First-principles data

rev-vdW-DF2 gives Cl transfer to the surface (SiCl₄* → SiCl₃* + Cl*) on the Si-terminated (112) slab of tetragonal MoSi₂ with a preadsorbed O layer of 12.1 atoms nm⁻² (1.24 nm² cell) (remark: not checked against measurements; the surface itself rearranges; the layer rearranges into a lower form than its reference; the layer has a lower arrangement that the search missed; may include a further rebuilding of the surface) a reaction energy at infinite separation of the adsorbed species of -0.41 eV.
r2SCAN+rVV10//rev-vdW-DF2 gives Rh(CH₂CHCHCH₂)* → Rh(CH₂CHCCH₂)* + H* on Rh(211) (remark: this method puts whole depositions too far uphill; the slab's lower magnetic state isn't used) a reaction energy at infinite separation of the adsorbed species of 0.09 eV.